DFT results

TaNbAl6 [C2/m], Ge substituting for Al (next to 8 Al, 2 Nb and 2 Ta), 5.56% Ge by DFT (PBEsol) -> density of states within about 0.4 eV of the Fermi energy 0.228 states/eV per atom
InBNSb [P3m1, #156], under -1.2% of biaxial strain in the (0001) plane (on the ordered crystal's own axes) by DFT (LDA) -> density of states within about 0.4 eV of the Fermi energy 0.147 states/eV per atom
rutile-type RuO2 by DFT (PBE) -> density of states within about 0.4 eV of the Fermi energy 0.632 states/eV per atom
Fe4MnPdPt2Ni8 [Fmm2] by DFT (LDA) -> density of states within about 0.4 eV of the Fermi energy 1.021 states/eV per atom, spin polarization ratio near the Fermi energy -39.11 %, highest spin magnetic moment among all atomic sites 2.939 μB
SrCo2As2 [I4/mmm], neutral As vacancy, 25-atom cell by DFT (PBE) -> density of states within about 0.4 eV of the Fermi energy 0.776 states/eV per atom, spin polarization ratio near the Fermi energy 10.93 %, M_tot per cell 1.712 μB, highest spin magnetic moment among all atomic sites 0.380 μB
HgIn [R-3m], Sn substituting for In, under +2.4% of biaxial strain in the (0001) plane, 1 in 16 by DFT (PBEsol) -> density of states within about 0.4 eV of the Fermi energy 0.429 states/eV per atom
TiMoN2 [P-6m2, #187], Ti-site Nb, 25% Nb by DFT (LDA) -> density of states within about 0.4 eV of the Fermi energy 0.264 states/eV per atom
HfNbAl6 [C2/m, #12], Al-site Ge (next to 8 Al, 3 Hf and 1 Nb), 1 in 18 by DFT (r2SCAN) -> density of states within about 0.4 eV of the Fermi energy 0.217 states/eV per atom
RuB2 [Pmmn, #59], Ru-site Co, 1 in 16 by optB88-vdW -> density of states within about 0.4 eV of the Fermi energy 0.269 states/eV per atom
Ag3As [P63/mmc, #194], neutral As vacancy, 24-atom cell by DFT (PBE) -> density of states within about 0.4 eV of the Fermi energy 0.334 states/eV per atom
ordered Pt2Ge0.5Si0.5 [Cmmm, #65] by DFT (r2SCAN) -> density of states within about 0.4 eV of the Fermi energy 0.251 states/eV per atom
ordered Hf0.75Zr0.25NbN2 [P-6m2, #187], neutral antisite Zr on the Hf sublattice, 32-atom cell by WC -> density of states within about 0.4 eV of the Fermi energy 0.364 states/eV per atom
NbSi2 [P3212, #153] by DFT (PBEsol) (remark: doubtful: the average over energy may be far from the value at the Fermi level itself, and can even change the other way) -> density of states within about 0.4 eV of the Fermi energy 0.328 states/eV per atom
Ba8Bi2AsP [Amm2] by DFT (LDA) -> density of states within about 0.4 eV of the Fermi energy 0.617 states/eV per atom
β-tin Si [I41/amd], neutral N interstitial, 32-atom cell by DFT (PBEsol) -> density of states within about 0.4 eV of the Fermi energy 0.371 states/eV per atom
Hf5TiN6 [P4/mmm, #123], Hf-site Zr (site 1 of 3), 10% Zr by DFT (PBEsol) -> density of states within about 0.4 eV of the Fermi energy 0.329 states/eV per atom
NbWSe4 [P-6m2], neutral Nb vacancy, 54-atom cell by PBE+D3(BJ) -> density of states within about 0.4 eV of the Fermi energy 0.355 states/eV per atom
ordered Hf0.5Zr0.5W2 [F-43m, #216] by DFT (PBEsol) -> density of states within about 0.4 eV of the Fermi energy 0.483 states/eV per atom
Ga3Sn [Cm, #8], Ga-site Zn (site 1 of 3), 1 in 24 by DFT (PBEsol) -> density of states within about 0.4 eV of the Fermi energy 0.293 states/eV per atom
NbWS3Se [P3m1, #156], Se-site As, 11.1% As by r2SCAN+D3(BJ) (remark: doubtful) -> density of states within about 0.4 eV of the Fermi energy 0.435 states/eV per atom
CdSn5O6 [Pmm2] by optB86b-vdW -> density of states within about 0.4 eV of the Fermi energy 0.128 states/eV per atom
ScAgSn [P-62m, #189] by DFT (r2SCAN) -> density of states within about 0.4 eV of the Fermi energy 0.254 states/eV per atom
Ba2Mn2Bi2O [P63/mmc], Ga substituting for Mn, 25% Ga by RPBE (remark: not the ground state) -> density of states within about 0.4 eV of the Fermi energy 0.327 states/eV per atom, spin polarization ratio near the Fermi energy -34.88 %, M_tot per cell 14.59 μB, highest spin magnetic moment among all atomic sites 4.530 μB
Ga5N2P2As [Cm, #8] by DFT (PBE) -> density of states within about 0.4 eV of the Fermi energy 0.063 states/eV per atom
SbAs4 [C2/m, #12], Sb-site Bi, 1 in 6 by DFT (PBE) -> density of states within about 0.4 eV of the Fermi energy 0.157 states/eV per atom
Cu3MgCd2P4 [P-42m] by PBE+D3(BJ) -> density of states within about 0.4 eV of the Fermi energy 0.461 states/eV per atom
ordered In0.5Al0.5As0.5Sb0.5 [P3m1, #156] by DFT (r2SCAN) -> density of states within about 0.4 eV of the Fermi energy 0.035 states/eV per atom
Pt2Bi3 [P63/mmc] by revPBE -> density of states within about 0.4 eV of the Fermi energy 0.493 states/eV per atom
ordered Hf0.25Zr0.75N [Pm-3m, #221] by DFT (PBEsol) -> density of states within about 0.4 eV of the Fermi energy 0.318 states/eV per atom, ω_max(Γ) of the simulation cell 509.1 cm^-1, formation energy referenced to the Fm-3m phases of HfN and ZrN 0.397 meV atom⁻¹
4Hc-TaSe2 [P63mc, #186], Se-site Sb (site 2 of 4), 1 in 24 by rev-vdW-DF2 -> density of states within about 0.4 eV of the Fermi energy 0.665 states/eV per atom
V3C2F [P-4m2, #115], vanadium-site Sn (4-fold site), 8.33% Sn by DFT (LDA) -> density of states within about 0.4 eV of the Fermi energy 0.869 states/eV per atom, spin polarization ratio near the Fermi energy 5.74 %, M_tot per cell 2.633 μB, highest spin magnetic moment among all atomic sites 0.422 μB
B2 RuAl by DFT (PBE) -> density of states within about 0.4 eV of the Fermi energy 0.734 states/eV per atom